{"formula": "RbSnGeSiP3", "sg": "I4/m", "xc": "r²SCAN+rVV10", "D_calc [g/cm^3]": 3.32, "energy above the lowest-energy combination of other phases [meV/atom]": 68, "cohesive energy [eV atom⁻¹]": 3.67}
{"formula": "Ga2HfSe4", "sg": "P3m1", "xc": "HSE06 hybrid DFT", "formation energy from the elements [eV atom⁻¹]": -1.1}
{"formula": "Cu2Ta4O11", "sg": "P-1", "xc": "r2SCAN meta-GGA", "formation energy from the elements [eV atom⁻¹]": -2.6}
{"formula": "Sc3SbSe6", "sg": "C2/m", "xc": "r²SCAN+rVV10", "formation energy from the elements [eV atom⁻¹]": -1.5}
{"formula": "Sc6As5Te", "sg": "C2/m", "xc": "r2SCAN meta-GGA", "V/N [Å^3/atom]": 21}
{"formula": "CuSO3F", "sg": "Pbca", "xc": "HSE06+D3", "computed smallest valence-to-conduction band separation at the same k-point [eV]": 3.72, "D_calc [g/cm^3]": 3.10, "energy above the lowest-energy combination of other phases [meV/atom]": 121}
{"formula": "MgAlSbTe", "sg": "Pmn21", "xc": "HSEsol", "computed smallest valence-to-conduction band separation at the same k-point [eV]": 2.24, "computed electronic band gap Eg with SOC included [eV]": 2.05, "D_calc [g/cm^3]": 4.05, "energy above the lowest-energy combination of other phases [meV/atom]": 47}
{"formula": "cubic double perovskite Ba2ScTaO6", "xc": "r2SCAN meta-GGA", "V/N [Å^3/atom]": 14}
{"formula": "Ni2ZnSi", "sg": "Fm-3m", "xc": "r2SCAN meta-GGA", "net magnetization [μB/atom]": 0.0}
{"formula": "InAlN2", "sg": "Pmc21", "xc": "r2SCAN meta-GGA", "computed energy band gap [eV]": 1.8, "experimental value": "Al0.5In0.5N (alloy, wurtzite, P63mc): optical gap = 2.56 eV (film, sputtered on sapphire, degenerate n-type 10^20-10^21 cm-3, Burstein-Moss shifted)"}
{"formula": "NbCrSi", "sg": "P-62m", "xc": "r2SCAN meta-GGA", "formation energy from the elements [eV atom⁻¹]": -0.5}
{"formula": "ordered CdSn0.5Ge0.5P2", "sg": "I-4", "xc": "HSE06 hybrid DFT", "computed smallest valence-to-conduction band separation at the same k-point [eV]": 1.40, "computed electronic band gap Eg with SOC included [eV]": 1.39}
{"formula": "TaMoTe3I", "sg": "Pmna", "xc": "r²SCAN+rVV10", "formation energy from the elements [eV atom⁻¹]": -0.3}
{"formula": "ordered Tl3CdBr1.5Cl3.5", "sg": "Pm", "xc": "r²SCAN+rVV10", "elastic shear modulus [GPa]": 10, "modulus of elasticity [GPa]": 26}
{"formula": "YPd5Bi2", "sg": "I4/mmm", "xc": "r2SCAN meta-GGA", "degree of current spin polarization (negative when minority-spin dominated) [%]": 0.00}
{"formula": "Sr2TaN3", "sg": "C2/c", "case": "neutral N-site vacancy", "xc": "r2SCAN meta-GGA", "change in net magnetic moment per vacancy [μB]": 1}
{"formula": "CsMgBi(101)", "sg": "Pnma", "xc": "r²SCAN+rVV10", "surface energy [J m⁻²]": 0.3}
{"formula": "NbHg2", "sg": "I4/mmm", "xc": "optB86b-vdW", "computed energy band gap [eV]": 0.0}
{"formula": "Ti2GeSi3", "sg": "Pmma", "case": "(001) surface", "xc": "RPBE", "remark": "on (001), next to Ge and Ti", "dissociative adsorption barrier of gas-phase H2 (RPBE) [eV]": 1.03, "RPBE transition-state energy for H2 dissociation [eV]": 1.03, "E_ads(dissociated H2, adjacent fragments, RPBE) [eV]": 0.93}
{"formula": "B24SbAs23(11-20)", "sg": "P31m", "xc": "r²SCAN+rVV10", "surface energy [J m⁻²]": 1.4}
{"formula": "CsIr(SO4)2", "sg": "R-3", "xc": "HSE06 hybrid DFT", "formation energy from the elements [eV atom⁻¹]": -1.4}
{"formula": "Pb2Rh2O7", "sg": "Fd-3m", "xc": "SCAN", "formation energy from the elements [eV atom⁻¹]": -1.1}
{"formula": "Ca2AgN", "sg": "R-3m", "xc": "r2SCAN meta-GGA", "formation energy from the elements [eV atom⁻¹]": -0.7}
{"formula": "CsSb4O6I", "sg": "P6/mmm", "xc": "HSE06 hybrid DFT", "computed energy band gap [eV]": 3.4}
{"formula": "As15NF80", "sg": "P-6m2", "xc": "rev-vdW-DF2", "V/N [Å^3/atom]": 15}
{"formula": "CaLaGe3(011)", "sg": "Fddd", "xc": "r2SCAN meta-GGA", "surface energy [J m⁻²]": 0.6}
{"formula": "Cs2BaZn4Ga4Sb8O32", "sg": "P-4", "xc": "HSE06 hybrid DFT", "computed smallest valence-to-conduction band separation at the same k-point [eV]": 3.53}
{"formula": "BaLuHO2", "sg": "P4/mmm", "xc": "a fit to the RPA's screening (on r²SCAN's bands)", "inverse screening length [Å⁻¹]": 1.37}
{"formula": "CdZn2Be2S5", "sg": "P21", "xc": "r²SCAN+rVV10", "formation energy from the elements [eV atom⁻¹]": -1.0}
{"formula": "AcTeBr", "sg": "Pnma", "xc": "r2SCAN meta-GGA", "elastic shear modulus [GPa]": 13, "modulus of elasticity [GPa]": 34}
{"formula": "Tl2GeO3", "sg": "P21/c", "xc": "r2SCAN meta-GGA", "formation energy from the elements [eV atom⁻¹]": -1.3}
{"formula": "Ag2Ta4O11(01-12)", "sg": "R-3c", "xc": "r²SCAN+rVV10", "surface energy [J m⁻²]": 1.4}